## PtAu [P4/nmm], neutral Au-on-Pt antisite, 36-atom cell, Au-rich
DFT-PBEsol results
defect formation energy: 0.11 eV

## Ag14InSn intermetallic [P4/mmm, no. 123], neutral argon interstitial defect, 32-atom cell, chemical potentials of the pure elements
DFT-PBEsol results
defect formation energy: 6.72 eV